With PET-OMat-S (machine-learned potential), we obtain for HfTaIr4Zn2 (P4/mmm) an enthalpy of formation of -0.65 eV/atom.
Calculations on triclinic Sn₂AuI₇ (P1̄, #2) with GGA-PBEsol yield an enthalpy of formation of -0.54 eV/atom.